First-principles data

## Pt1 S2 Sb1 Se2 (0001) (P3m1, no. 156)
r²SCAN+rVV10 results
surface formation energy: 0.18 J/m²

## strontium bismuth telluride (Sr$_{4}$Bi$_{2}$Te) (I$\bar{4}$2d, no. 122), (211) facet
r²SCAN results
remark: perhaps lowered by a distortion
surface formation energy: 0.58 J/m²

## Ni12In6TaTe12 (P-1)
r²SCAN+rVV10 results
density ρ: 8.18 g/cm3
energy above the convex hull of competing phases: 67 meV per atom
cohesive energy per atom: 3.88 eV atom⁻¹
density of states at the Fermi energy: 0.70 per eV per atom

## gallium aluminum antimonide (GaAl$_{2}$Sb$_{3}$) (I$\bar{4}$m2, no. 119), (116) facet
r²SCAN results
surface formation energy: 0.62 J/m²